{"compound": "pristine Mo(110)", "system": "surface Mo atom (bonded to 10 Mo, and to C of the adsorbate; level with the adsorbate-free surface's top heavy atom; one of 2 alike) beside intact adsorbed thiophene, θ = 0.89 nm⁻²", "method": "r2SCAN on r2SCAN+rVV10 geometries", "remark": "at best metastable, as a reacted form is lower", "ground-state QTAIM charge of Mo [e]": 0.12, "atoms-in-molecules (AIM) charge on Mo with the core vacancy present and its charge counted [e]": -0.32, "range (max − min) of Mo 3d5/2 shifts over like atoms in the initial-state approximation [eV]": 0.05}